Simulation summary

With ωB97M-V//ωB97X-D3(BJ), we obtain for the gas-phase dissociation Mo(PMe3)2⁻ → Mo(PMe3)⁻ + PMe3 (remark: not checked against measurements; a ground state's spin is unsure; more diffuse functions might bind the anion more; the ion is at best metastable) a dissociation energy at 0 K of 0.51 eV.